r²SCAN ΔSCF on r²SCAN+rVV10 geometries run on clean Si(100)-p(2×2) with buckled dimers, surface Si atom (bonded to 3 Si, and to B of the adsorbate; 0.2 Å below the adsorbate-free surface's top heavy atom) beside reacted B2H6 (rearranged), coverage 0.85 per nm² (remark: its lab check passed, but had no case like this; other products may be lower) finished: binding energy Eb of the silicon 2p3/2 level with respect to the vacuum level of the surface without adsorbates (calibrated to one measured line) = 104.09 eV, Si 2p3/2 BE shift from the substrate signal = -0.16 eV, initial-state component of the Si 2p3/2 binding energy shift with respect to the substrate line = -0.32 eV, relaxation contribution to the Si 2p3/2 chemical shift with respect to the substrate peak = 0.16 eV
RPBE ΔSCF on r²SCAN+rVV10 geometries run on pristine NiSi(010) in the Pnma setting with b as the smallest lattice parameter, Si atom (bonded to H and 3 C) of intact adsorbed SiHMe3, coverage 0.89 per nm² (remark: its lab check passed, but had no case like this; the thin slab distorts; the surface is metastable, as it has a lower form) finished: Si 2p3/2 core-level binding energy relative to EF (calibrated against one experimental peak) = 100.44 eV, Si 2p3/2 BE shift from the substrate signal = 0.77 eV
RPBE ΔSCF on r²SCAN+rVV10 geometries run on clean Si-Co-Si trilayer-terminated CoSi2(111), surface Si atom (bonded to 3 Co and Si, and to Co of the adsorbate; 0.1 Å above the adsorbate-free surface's top heavy atom) beside reacted Co(CO)3(NO) (split into C2CoNO3 (on Co and Si) and CO (on Co)), coverage 0.91 per nm² (remark: its lab check passed, but had no case like this; other products may be lower) finished: Si 2p3/2 core-level binding energy relative to EF (calibrated against one experimental peak) = 99.20 eV, Si 2p3/2 BE shift from the substrate signal = -0.30 eV
HSE06 ΔSCF on r²SCAN+rVV10 geometries run on α-cristobalite SiO2 (101) with silanol number αOH = 4.9 nm⁻² (single silanols), Si atom (in Cl2Si; bonded to 2 Cl, and to O and Si of the surface) of reacted SiCl2 (turned into Cl2HOSi (with OH from the slab, on Si)), coverage 0.61 per nm² (remark: its lab check passed, but had no case like this; other products may be lower) finished: binding energy Eb of the silicon 2p3/2 level with respect to the vacuum level of the surface without adsorbates (calibrated to one measured line) = 108.25 eV, Si 2p3/2 BE shift from the substrate signal = -0.44 eV
PBEsol ΔSCF on r²SCAN+rVV10 geometries run on β-Si3N4(0001) with 6.0 NH2 and 6.0 NH per nm², Si atom (in Cl4H2NSi2; bonded to N, Cl and Si, and to N of the surface) of the adsorbed product of the step N-Si(SiCl3)Cl2* + NH3 → N-Si(SiCl3)Cl(NH2)* + HCl (earlier: Si2Cl6 binds at N-H and loses Cl as HCl; SiCl3 = trichlorosilyl), coverage 0.67 per nm² (remark: its lab check passed, but had no case like this; the product may have lower forms) finished: binding energy Eb of the silicon 2p3/2 level with respect to the vacuum level of the surface without adsorbates (calibrated to one measured line) = 105.65 eV, Si 2p3/2 BE shift from the substrate signal = 1.10 eV